We ran HSE06@PBE on WMoO6 (P4mm) and found that its theoretical E_gap is 1.78 eV.
When Cd2HgZnS4 (No. 156) is calculated with PBE0@PBE, the theoretical E_gap is 2.31 eV.
When RbTl2Bi (No. 225) (+1.6% biaxial strain in the (001) plane) is calculated with PW91, the theoretical E_gap is 0.00 eV.
When WMo2ReSe8 (No. 187) is calculated with GFN1-xTB (tight binding) (remark: doubtful: it relaxed to a cell whose proportions differ from the given one's by over 8%), the theoretical E_gap is 0.00 eV.
We ran GW (G₀W₀@LDA) on Li2SnN2 (P-3m1) (+1.5% uniaxial strain along [0001]) and found that its theoretical E_gap is 3.02 eV.
When AlB2N2P (No. 156) is calculated with WC, the theoretical E_gap is 0.00 eV.
When Zn6S5Se (No. 156) is calculated with DFT-LDA, the theoretical E_gap is 1.56 eV.
When pyrochlore Hg2Nb2O7 (+1% biaxial strain in the (001) plane) is calculated with HSE06+D3(BJ)-ATM, the theoretical E_gap is 2.02 eV. When Hg2Nb2O7 (Fd-3m) is measured, the band gap is 1.8 eV (n-type electrode).
When Al2B2N3P (No. 156) is calculated with GW (G₀W₀@PBE), the theoretical E_gap is 1.82 eV.
When alpha-quartz-type gallium arsenate (No. 152) (-0.8% biaxial strain in the (10-10) plane) is calculated with GGA-PBEsol, the theoretical E_gap is 3.18 eV.
When YSc2In2N5 (No. 44) is calculated with PBEsol0, the theoretical E_gap is 2.66 eV.
We ran HSE06 hybrid DFT on Ga6AlP2As5 (R3m) and found that its theoretical E_gap is 1.71 eV.
We ran PBE+D3(BJ) on ScNbPSe2 (No. 160) (on the lattice of ScNbPTe2) and found that its theoretical E_gap is 0.00 eV.
We ran PBE+D3(BJ) on CuBiF4 (R-3m) and found that its theoretical E_gap is 0.86 eV.
We ran mBJ on alpha-quartz GeO2 (P3121) (+2.4% biaxial strain in the (0001) plane) and found that its theoretical E_gap is 5.83 eV. As measured, unstrained GeO2 (hexagonal, quartz type, P3121) has a band gap of 6.6 eV.
When aktashite (Cu6Hg3As4S12) (+1.5% uniaxial strain along [0001]) is calculated with HSE06 hybrid DFT, the theoretical E_gap is 1.15 eV.